DFT results

Calculations on the P_Te–Cl_Te pair in zinc-blende CdTe (charge 0, atom: Cl with 3 Cd at 2.77 to 2.81 Å, part of the defect) with r2SCAN ΔSCF (remark: such values missed their lab check, which had only other elements) yield a Cl 2p core-level binding energy shift relative to substitutional Cl on the Te site in charge state +1 of -0.26 eV, a Cl 2p BE shift due to initial-state effects, relative to the Cl-on-Te defect at q = +1 of -0.35 eV and a final-state contribution to the Cl 2p core-level shift relative to Cl on the Te site in charge state +1 of 0.09 eV.
With r2SCAN ΔSCF, we obtain for Cl on O's site next to La on Zr's site in monoclinic ZrO2 (P21/c) (charge 0, on the O site with 3 Zr at 2.05 to 2.16 Å, atom: Cl with 3 Zr at 2.46 to 3.00 Å, 10 O at 2.60 to 3.13 Å and 1 La at 2.80 Å, part of the defect) (remark: such values missed their lab check, which had only other elements) a Cl 2p core-level binding energy shift relative to substitutional Cl on the O site in charge state +1 of -0.29 eV, a Cl 2p BE shift due to initial-state effects, relative to the Cl-on-O defect at q = +1 of -0.29 eV and a final-state contribution to the Cl 2p core-level shift relative to Cl on the O site in charge state +1 of 0.00 eV.
Calculations on the O_i–Cl_C pair in 4H-SiC (#186) (4H polytype, charge +3, on the C site with 4 Si at 1.88 to 1.90 Å, atom: Cl with 4 Si at 2.25 to 2.34 Å and 1 O at 2.55 Å, part of the defect) with r2SCAN ΔSCF (remark: such values missed their lab check, which had only other elements) yield a Cl 2p core-level binding energy shift relative to substitutional Cl on the C site in charge state +3 of -0.04 eV, a Cl 2p BE shift due to initial-state effects, relative to the Cl-on-C defect at q = +3 of -0.04 eV and a final-state contribution to the Cl 2p core-level shift relative to Cl on the C site in charge state +3 of 0.00 eV.